compound; symmetry; case; theory; remark; result; experiment
Ti2GaC MAX phase; P63/mmc; W substituting for Ti, 1 in 16; HSE12; -; average DOS within approximately ±0.4 eV of the Fermi level 0.226 states/eV per atom; -
calcium iridium platinum silicide CaIrPtSi₂; P4/nmm; (100) surface, 8.2-Å-thick slab; DFT-r2SCAN; -; γ_surf 1.6 J/m²; -
W-Mo-Ir-Co compound WMoIr₃Co₃; P6̄m2; neutral vacancy on the Ir sublattice (V_Ir), calculated in a cell of 24 atoms; OFR2; -; "average DOS within approximately ±0.4 eV of the Fermi level 0.752 states/eV per atom; spin polarization near the Fermi level 1.85 %; highest spin moment of any atom 0.900 Bohr magnetons"; -
molybdenum zinc oxide Mo₂ZnO₄; P1̄; neutral vacancy on the Zn sublattice (V_Zn), supercell size: 42 atoms, reference: pure elements; r2SCAN+SOC; doubtful: it includes the strain energy of another functional's geometry; E_f 0.5 eV; -
Eu-Pt-In compound EuPt₄In; F4̄3m; Eu-site La (La_Eu), substituted fraction x = 1/4; DFT-r2SCAN; -; substitution energy -0.7 eV; -
MgZn2O3; P-3m1; neutral Zn vacancy, 24-atom cell; MS2; -; "net spin magnetic moment per cell 2 Bohr magnetons; highest spin moment of any atom 0.293 Bohr magnetons"; -
LaH2Cl; R-3m; sheet, 2 layers; DFT (LDA); -; ionization potential 6.2 eV; -
Fe-Rh-Co compound FeRhCo₂; I4̄m2; (100) surface, 5.4-Å-thick slab; DFT-HSE06; -; computed Eg 0.0 eV; -
In2Au2Sn; P21/m; -; DFT-r2SCAN; -; shortest nearest-neighbor distance 2.748 Å; -
AgGaP₂Se₆; P3̄1c; ultrathin sheet, 1L nanosheet; optPBE-vdW; -; computed direct gap Eg,dir 0.914 eV; bulk AgGaP2Se6 (α, orthorhombic, Pbca): band gap = 2.6 eV
Ga₃Al₅N₇P; P3m1; Al-site Er (Er_Al) (site 2 of 5), substituted fraction x = 1/15; DFT-PBEsol; -; substitution energy 0.2 eV; -
Ag2Rh2Pt5; Imm2; -; DFT-PBEsol; -; E_form 0.1 eV atom⁻¹; -
La4O; R-3m; N substituting for O, 1 in 7; DFT-r2SCAN; -; average DOS within approximately ±0.4 eV of the Fermi level 1.073 states/eV per atom; -
W₂Mo₃S₆Se₄; Cm; ultrathin sheet, 2 layers thick; r2SCAN+D3(BJ); -; directional harmonic mean hole mass ⟨1/mh*⟩⁻¹ 1.135 mₑ; -
Pd-Ni-Ag-Sn compound Pd₆NiAg₂Sn₃; C2/m; -; DFT-PBEsol; -; alloy formation enthalpy from the P4/mmm parent compounds Pd₂NiSn and Pd₂AgSn 8.213 meV/atom; -
Mn-Fe-Pt-Ni compound Mn₄FePtNi₄; P4/m; -; DFT-PBEsol; -; lowest ω_opt(Γ) (< 0 if imaginary) 87.61 cm⁻¹; -
Ta-Ru-Pt compound TaRuPt₄; F4̄3m; -; HSE03; -; computed Eg 0.0 eV; -
Ta-Nb-Mo compound Ta₆NbMo; Cmmm; neutral C interstitial (Cᵢ), calculated in a cell of 32 atoms; DFT-r2SCAN; -; largest displacement of a host atom 0.345 Å; -
zirconium titanium chromium nitride Zr₂Ti₂CrN₅; I4/mmm; -; BLYP; -; net spin moment 0.3 Bohr magnetons per atom; -
Mn3Co; P4/mmm; (110) surface, 7.9 Å film; DFT-PBEsol; doubtful; "average DOS within approximately ±0.2 eV of the Fermi level 0.940 states/eV per atom; spin polarization near the Fermi level 30.59 %; highest spin moment of any atom 3.074 Bohr magnetons"; -
Mg₂TeO₅; C2/c; -; DD-RSH-CAM; -; "computed max. energy gap near EF 6.690 eV; computed energy gap between occupied and unoccupied states 6.690 eV"; -
TiGe₃O₈; Pmmm; Ge-site Sb (Sb_Ge) (site 2 of 3), substituted fraction x = 1/9; DFT (LDA); doubtful; computed max. energy gap near EF 1.218 eV; -
Ge8S3Se4Te; Pm; neutral S vacancy (site 3 of 3), 32-atom cell; rev-vdW-DF2; -; "computed max. energy gap near EF 0.687 eV; computed energy gap between occupied and unoccupied states 0.687 eV"; -
W-Pt-Ni compound WPt₂Ni₂; C2/m; (110) surface, 9.5-Å-thick slab; DFT-HSE06; -; work function Φ 5.1 eV; -